Computed values

GGA-PBEsol predicts that the (100) face of tetragonal U2SbN2 (I4/mmm, #139) (film 5.7 angstroms in thickness) has a density of states N(E) averaged over approximately E_F ± 0.2 eV of 2.215 states/eV per atom, a spin polarization near the Fermi level of 89.52 % and a maximum local spin moment of 1.392 Bohr magnetons.
GGA-PBEsol predicts that the (001) surface of CaPtSi (P213) (12.6 Å film) has a density of states N(E) averaged over approximately E_F ± 0.2 eV of 0.481 states/eV per atom.